Computed values

Ga₂O₃ in the amorphous phase, O atom (neighbours Ga at 1.78 Å (which has 4 O), Ga at 1.78 Å (3 O); 3.3 Å from the defect) at an O vacancy (charge +1; the missing O was bonded to 4 Ga; nearest metals Ga at 1.7 Å, Ga at 2.1 Å, Ga at 2.2 Å, Ga at 2.3 Å and Ga at 3.3 Å) / DFT (r2SCAN) (remark: not checked against measurements; a learned potential made the glass; this form is never the stable one in HSE06) / ¹⁷O Fermi contact term -28.0 MHz / ¹⁷O hyperfine coupling Axx (smallest-magnitude principal value) -16.4 MHz / principal value of A(¹⁷O) with the second-largest magnitude -17.3 MHz / principal ¹⁷O HFCC (largest in magnitude) -50.3 MHz
gaseous IrBr(CO)2, name: bromodicarbonyliridium / ωB97M-V//ωB97X-D3(BJ) / energy change on structural relaxation of the cation after vertical ionization -0.31 eV / energy of the relaxed anion relative to the anion at the neutral geometry -0.42 eV